Simulation summary

Sn on In's site next to a vacancy of O in InGaZnO4 (space group P2/m) (with its cations ordered, on the In site with 6 O neighbours at a mean 2.19 Å and the O site with 3 In + 1 Zn neighbours at a mean 2.12 Å, net spin 1 μB at charge +2 and 0 μB at charge +1) was studied in HISS (remark: one charge is never the lowest (negative U); the pair isn't bound at some charges; such values missed their lab check), where its Eem for electron capture at q = +2 (vertical, if radiative) equals 0.37 eV, its vertical optical ionization energy, electron to the conduction band, initial charge state +1 equals 2.66 eV, its vertical luminescence energy for valence-band hole capture, initial defect charge +1 equals 1.39 eV and its vertical photoionization energy for hole emission from charge state +2 equals 3.67 eV.
The B-F pair (B(Si)–F(O)) in alpha-quartz SiO2 (space group P3221, #154) (charge 0, C1 symmetry, local vibrational mode: the 2nd highest of 5) was studied in r²SCAN (remark: its lab check passed, but had no case like this), where its harmonic wavenumber equals 1334 1/cm and its mode wavenumber in the harmonic approximation (defect B as B-10 rather than B-11) equals 1371 1/cm.